stack of MoSe2, WSe2 and WSe2 (bottom to top) in AbA BcB AbA stacking, sites lettered from the bottom, anions in capitals, strained to a common lattice
functional: LDA
remark: not checked against measurements
spacing between the facing atomic planes of layers 1 and 2 (from the bottom): 3.065 Å
spacing between the facing atomic planes of layers 2 and 3 (from the bottom): 3.082 Å

3-layer stack of WSi2N4 in AbBcBbA CaAbAaC AcCbCcA stacking, sites lettered from the bottom, anions in capitals
functional: optB86b-vdW
remark: not checked against measurements
spacing between the facing atomic planes of layers 1 and 2 (from the bottom): 2.990 Å
spacing between the facing atomic planes of layers 2 and 3 (from the bottom): 2.886 Å

5-layer stack of MoS2 in AbA BcB CbC BcB CaC stacking, sites lettered from the bottom, anions in capitals
functional: r²SCAN+rVV10
spacing between the facing atomic planes of layers 1 and 2 (from the bottom): 3.097 Å
spacing between the facing atomic planes of layers 2 and 3 (from the bottom): 3.109 Å
spacing between the facing atomic planes of layers 3 and 4 (from the bottom): 3.110 Å
spacing between the facing atomic planes of layers 4 and 5 (from the bottom): 3.099 Å

a 7-layer stack of WS2 in AbA BcB CaC AbA BcB CaC AbA stacking, sites lettered from the bottom, anions in capitals
functional: r²SCAN+rVV10
spacing between the facing atomic planes of layers 1 and 2 (from the bottom): 3.132 Å
spacing between the facing atomic planes of layers 2 and 3 (from the bottom): 3.119 Å
spacing between the facing atomic planes of layers 3 and 4 (from the bottom): 3.117 Å
spacing between the facing atomic planes of layers 4 and 5 (from the bottom): 3.117 Å
spacing between the facing atomic planes of layers 5 and 6 (from the bottom): 3.120 Å
spacing between the facing atomic planes of layers 6 and 7 (from the bottom): 3.132 Å

3-layer stack of InSe in AbbA BccB AbbA stacking, sites lettered from the bottom, anions in capitals
functional: r²SCAN+rVV10
spacing between the facing atomic planes of layers 1 and 2 (from the bottom): 3.122 Å
spacing between the facing atomic planes of layers 2 and 3 (from the bottom): 3.122 Å

a 3-layer stack of MoSe2 in AbA BcB CbC stacking, sites lettered from the bottom, anions in capitals
functional: optB86b-vdW
remark: not checked against measurements
spacing between the facing atomic planes of layers 1 and 2 (from the bottom): 3.169 Å
spacing between the facing atomic planes of layers 2 and 3 (from the bottom): 3.175 Å

7-layer stack of BN in Ab Bc Ca Ab Bc Ca Ab stacking, sites lettered from the bottom, anions in capitals
functional: r²SCAN+rVV10
spacing between the facing atomic planes of layers 1 and 2 (from the bottom): 3.277 Å
spacing between the facing atomic planes of layers 2 and 3 (from the bottom): 3.263 Å
spacing between the facing atomic planes of layers 3 and 4 (from the bottom): 3.260 Å
spacing between the facing atomic planes of layers 4 and 5 (from the bottom): 3.260 Å
spacing between the facing atomic planes of layers 5 and 6 (from the bottom): 3.263 Å
spacing between the facing atomic planes of layers 6 and 7 (from the bottom): 3.277 Å

a 5-layer stack of WSe2 in AbA BcB CbC BaB AcA stacking, sites lettered from the bottom, anions in capitals
functional: rev-vdW-DF2
remark: not checked against measurements
spacing between the facing atomic planes of layers 1 and 2 (from the bottom): 3.185 Å
spacing between the facing atomic planes of layers 2 and 3 (from the bottom): 3.178 Å
spacing between the facing atomic planes of layers 3 and 4 (from the bottom): 3.186 Å
spacing between the facing atomic planes of layers 4 and 5 (from the bottom): 3.185 Å